Calculated properties

## LaNbPO (#129), (100) facet, 6.0-Å-thick slab
HISS results
work function: 3.27 eV

## MgNb2Rh3 (#123), (110) facet, 6.2-Å-thick slab
HISS results
work function: 4.49 eV

## Ru2ZnO6 (P42/mnm), (100) surface, 9.1 Å film
HSE12s results
remark: doubtful: the run may have ended in a false, metastable or unconverged electronic or spin state
work function: 7.02 eV

## YbFe2Ge2 (#139), (100) facet, 3.9-Å-thick slab
HSE06 results
work function: 4.33 eV

## Zr3Ga3Al (#12), (100) facet, 9.7-Å-thick slab
r2SCAN+D3(BJ)-ATM results
work function: 3.75 eV

## MgY2Se3 (#139), (110) facet, 11.2-Å-thick slab
HSE06 results
work function: 2.74 eV

## Sc3Se, (001) slab, ca. 8 Å thick
AM05 results
work function: 2.22 eV

## Co4Zn (I4/m), (110) surface, 7.8 Å film
HSE06 results
remark: doubtful: the run may have ended in a false, metastable or unconverged electronic or spin state
work function: 3.71 eV

## TaSiTe (P4/nmm), sheet, 1 layer
rVV10 results
work function: 4.32 eV

## Ni6BSn2 (#225), (111) facet, 17.4-Å-thick slab
r2SCAN+rVV10 results
work function: 4.90 eV

## ThPd2Ge2, (100) slab, ca. 8 Å thick
r2SCAN results
work function: 4.20 eV

## Co5Pd3 (#160), (11-20) facet, 3.9-Å-thick slab
r2SCAN results
work function: 4.47 eV

## Ta3Au (#123), (110) facet, 7.1-Å-thick slab
r2SCAN results
work function: 4.58 eV

## Ru2IrCo4 (#160), (11-20) facet, 6.5-Å-thick slab
r2SCAN results
remark: doubtful
work function: 4.48 eV

## Co3Ga2Ge2 (Immm), (100) surface, 3.9 Å film
PBEsol results
work function: 4.82 eV

## Pt4Ni3Sn (I4/mmm), (100) surface, 5.8 Å film
PBEsol results
work function: 5.15 eV

## Ag3CuIn (#62), (100) facet, 7.0-Å-thick slab
PBEsol results
work function: 4.19 eV

## TiNbMo4 (#65), (010) facet, 14.3-Å-thick slab
r2SCAN+SOC results
work function: 3.88 eV

## LuAu3 (#59), (100) facet, 7.4-Å-thick slab
BEEF-vdW results
work function: 4.36 eV

## Y2ScCu3 (#123), (101) facet, 15.9-Å-thick slab
PBEsol results
work function: 3.47 eV

## V3W6Cr2 (#12), (110) facet, 12.7-Å-thick slab
r2SCAN+rVV10 results
work function: 4.72 eV

## Ir3Cu2 (R-3m), (10-11) surface, 4.6 Å film
BLYP results
remark: doubtful: the cells may differ in a second way, such as a distortion that only some of them made, so their differences needn't come from the stated change
work function: 4.63 eV

## Ta2Ge (I4/mcm), (101) surface, 10.0 Å film
vdW-DF3-opt2 results
work function: 4.28 eV

## TaPtCuZn (F-43m), (110) surface, 17.4 Å film
r2SCAN+D3(BJ)-ATM+SOC results
work function: 4.72 eV

## AgCo2NiF8, (010) slab, thickness: approx. 10 Å, indexing: ordered cell
HSE06 results
remark: not the ground state
work function: 7.04 eV

## SrCaNb2O6 (I-42m), (100) surface, 5.6 Å film
r2SCAN results
work function: 2.76 eV

## TiNb2B2 (#127), (100) facet, 12.2-Å-thick slab
r2SCAN results
work function: 3.63 eV

## YFe2Ge2 (#139), (100) facet, 3.9-Å-thick slab
optB88-vdW results
work function: 4.18 eV

## BaIn3Bi, (100) slab, ca. 7 Å thick
SOGGA results
work function: 3.54 eV

## Ni2Zn2Ge (#164), (10-10) facet, 13.6-Å-thick slab
BEEF-vdW results
work function: 4.57 eV

## CuGaGe (F-43m), (110) surface, 6.1 Å film
PBEsol results
work function: 4.64 eV

## PdAuIn2 (#123), (110) facet, 4.7-Å-thick slab
HSE06 results
remark: doubtful: the k-mesh, or the interpolation on it, may be too coarse
work function: 4.45 eV